{"formula": "a-InGaZnO4 (cooling rate 270 K/ps)", "case": "Zn atom (bonded to 4 O at 1.96 to 2.07 Å), undefected host, quenched structure no. 5", "xc": "LAK on r2SCAN geometries", "remark": "such values missed their lab check; a learned potential made the glass; the sign means little, as η is near 1", "C_Q(⁶⁷Zn) [MHz]": 14.7}